Formula, Symmetry, Theory, Result
La2Pt3GaAl4, "P-4m2, tetragonal", r2SCAN, occupation n_4s per Ga atom 1.0; band center ε_4s − EF of occupied Ga states -6.80 eV; occupation n_4p per Ga atom 2.3; band center ε_4p − EF of occupied Ga states -3.28 eV; occupation n_3p per Al atom 2.1; band center ε_3p − EF of occupied Al states -3.20 eV
Sn5Sb4Te, "Immm, orthorhombic", r2SCAN+rVV10, band center ε_5p − EF of occupied Sb states -2.96 eV; occupation n_5s per Te atom 1.8; band center ε_5s − EF of occupied Te states -11.60 eV; occupation n_5p per Te atom 4.2; band center ε_5p − EF of occupied Te states -3.20 eV
Rb2LiLa(BO3)2, "P21/c, monoclinic", r2SCAN, E_above_hull 0.0 meV/atom; atomization energy per atom 5.76 eV per atom; theoretical density 4.00 g/cm^3
Ba2Mg12Zn7, "P-6, hexagonal", r2SCAN, average volume of barium atoms by Bader partitioning 29.3 Å3; average volume of magnesium atoms by Bader partitioning 9.7 Å3; average volume of zinc atoms by Bader partitioning 43.5 Å3
Sr3BiO6, R-3, r2SCAN, density of states at the Fermi level with spin-orbit coupling 0.63 per eV per atom
AgSeF6, P312, r2SCAN, "absorption cross section per particle volume (C_abs/V) for a small sphere immersed in water, 400 to 700 nm 3.7 μm²/μm³; absorption cross section per particle volume (C_abs/V) for a small sphere immersed in water, 700 to 1350 nm 22 μm²/μm³"
Ca3Pd4Sn2P2, "P-3m1, trigonal", r2SCAN, ε1 at 633 nm 18; dielectric loss factor ε″ at 633 nm wavelength 14
KSrMnBr5, "C2/c, monoclinic", HSE06, calculated band gap 4.96 eV
RuSn4, I4/mmm, r2SCAN, nearest-neighbour Ru–Sn distance 2.73 angstrom
Tl2NpPu2S6, "C2/m, monoclinic", HSE06, "calculated smallest direct band-gap energy Eg,dir 1.85 eV"
Ni2GaS3, "Cc, monoclinic", HSE06, "calculated smallest direct band-gap energy Eg,dir 1.40 eV"
La2RuAg, Fm-3m, r2SCAN, wavelength of the reflectance dip 470 nm; dip reflectivity R_dip 47 %